Simulation summary

Compound & Space group & Method & Result & experimental value \\
\hline
rhombohedral LiGdPo$_2$ & R$\bar{3}$m, rhombohedral & r2SCAN+rVV10 & average Bader charge of Li 0.90 e; average Bader charge of Gd 1.68 e; average Bader charge of Po -1.29 e & - \\
CaSO$_4$·2H$_2$O gypsum & - & r2SCAN+rVV10 & calculated density 2.39 g/cm3 & density = 2.36 g/cm³ (gypsum, 298 K) \\
monoclinic C$_{13}$H$_{13}$N$_3$O$_2$ & P2$_1$, monoclinic & r2SCAN+rVV10 & mean C Bader volume 9.8 Å³; mean H Bader volume 6.2 Å³; mean O Bader volume 16.6 Å³; mean N Bader volume 12.1 Å³ & - \\
orthorhombic C$_5$H$_9$FN$_2$O$_3$ & P2$_1$2$_1$2$_1$, orthorhombic & r2SCAN+rVV10 shifted to the HSE06 gap & refractive index along the a axis at 589 nm 1.62; n$_b$(589 nm) 1.52; index of refraction along c at a wavelength of 589 nm 1.55 & - \\
Sr2CaSn5 & Cmcm & r2SCAN & free-carrier plasma frequency 2.77 eV; r.m.s. Fermi speed 4.92 ×10⁵ m/s; ρ$_0$ × λ 33.2 ×10⁻¹⁶ Ω m²; lowest plasma frequency ω$_p$ 2.16 eV; maximum plasma energy ħω_p 3.06 eV; ρλ product along the best axis 27.0 ×10⁻¹⁶ Ω m² & - \\
Ba2RhAs & P21/m & r2SCAN+rVV10 & C11 63.7 GPa; C12 22.0 GPa; C13 38.4 GPa; C22 84.9 GPa; C23 23.8 GPa; C33 68.1 GPa & - \\
cubic GaTh$_4$Se$_3$ & Pm$\bar{3}$m, cubic & r2SCAN+rVV10 & DOS at E$_F$ 0.77 per eV per atom & - \\
Ta4Nb3Pt & P4/mmm & r2SCAN & average interband ε₂ between 800 and 2500 nm 46 & - \\